hexagonal erbium disilicide by r²SCAN => 400–700 nm absorption cross section per volume of a sphere in water in the small-particle limit 12 μm²/μm³, 700–1350 nm absorption cross section per volume of a sphere in water in the small-particle limit 3.9 μm²/μm³
Mg8RhSn2 (Immm) by r²SCAN (remark: metallic, and in good metals electrons carry most of the heat) => K/G 2.28, P-wave velocity VP 4.52 km/s, sound velocity vT (shear mode) 2.38 km/s, vm 2.66 km/s, θ_Debye 286 K, minimum lattice thermal conductivity κ_min 0.67 W m-1 K-1
Cu2ZnInSe4 (I-42m) by r²SCAN => NN Cu–Se separation 2.40 Å, NN Zn–Se separation 2.45 Å, NN In–Se separation 2.60 Å
neodymium oxybromide (P4/nmm) by r2SCAN shifted to the HSE06 gap (remark: 4f levels left out) => photon energy hν at the 1 per micron onset of direct absorption 6.08 eV, calculated offset of the absorption onset above the band gap 0.44 eV, photon energy hν at the 10 per micron onset of direct absorption 6.23 eV, direct contribution to the absorption coefficient at 589 nm 0.00 per μm, ideal solar cell efficiency for a 0.5 μm thick absorber with direct absorption only 0.0 %